First-principles data

[vdW-DF-cx] Mg₃Sb₂As₂P₂ (space group P4̄2m), (2,2) superlattice: volume = 27.4 Å³/atom
[LDA] Fe₂PdNi (space group P4/mmm) (remark: doubtful: it includes the strain energy of another functional's geometry): formation energy = 0.02 eV/atom